Calculated properties

Q: What does HSE06 + transition-state theory with r2SCAN prefactors give for H interstitial in amorphous In-W-O (In:W = 14:1) (mean over samples) (remark: a learned potential made the glass; the activation energy is too high, to judge by measurements on In-Ga-Zn oxides)?
A: The log10(D [cm²/s]) (q = +1, T = 100 °C) is -18.2, the log10(D [cm²/s]) (q = +1, T = 200 °C) is -14.7, the log10(D [cm²/s]) (q = +1, T = 300 °C) is -12.4 and the log10(D [cm²/s]) (q = +1, T = 400 °C) is -10.8.